First-principles data

1. K₂Cu₂PaSe₄ (space group C2/m): r²SCAN+rVV10 sizes of spin moments (with spin-orbit coupling, Pa) 0.89 μB